DFT results

HSE06 run on 3C-SiC (F-43m), Ga interstitial, minimum-energy geometry along the jump path (remark: a rival form or path lies close; not checked against measurements) finished: relaxation volume in charge state +3 with the Fermi level at the valence band maximum = 12.3 Å³, V_rel (q = +3, EF = CBM) = 11.1 Å³
HSE06 run on wurtzite AlN, Sb-on-N substitution, minimum-energy configuration at every charge state (remark: not checked against measurements) finished: relaxation volume in charge state +2 with the Fermi level at the valence band maximum = 21.2 Å³, V_rel (q = +2, EF = CBM) = 35.2 Å³, sensitivity of the defect formation energy to biaxial tensile strain in the (001) plane, charge state +2, electron chemical potential at the VBM = -278 meV/%, strain derivative of the defect formation energy for uniaxial stress along [100] (tensile strain positive), charge state +2, EF at the VBM, minimum over defect orientations = -122 meV/%, maximum strain derivative of the defect formation energy over orientations, uniaxial tension along [100], charge state +2, Fermi level at the VBM = -52 meV/%
r²SCAN run on alpha-quartz SiO2, N-on-O substitution, minimum-energy configuration at every charge state (remark: not checked against measurements) finished: relaxation volume in charge state -1 with the Fermi level at the valence band maximum = 4.5 Å³, V_rel (q = -1, EF = CBM) = -10.4 Å³, sensitivity of the defect formation energy to biaxial tensile strain in the (001) plane, charge state -1, electron chemical potential at the VBM = -26 meV/%, strain derivative of the defect formation energy for uniaxial stress along [100] (tensile strain positive), charge state -1, EF at the VBM, minimum over defect orientations = -17 meV/%, maximum strain derivative of the defect formation energy over orientations, uniaxial tension along [100], charge state -1, Fermi level at the VBM = -6 meV/%
HSE06 run on monoclinic ZrO2, complex of a F-on-O substitution and a N-on-O substitution, minimum-energy configuration at every charge state (remark: not checked against measurements) finished: V_rel (q = 0) = 1.8 Å³, dE_f/dε for biaxial strain in the (001) plane, tension positive, q = 0 = -39 meV/%, ∂E_form/∂ε for [100] uniaxial loading with free lateral relaxation, tensile strain positive, charge 0 = -23 meV/%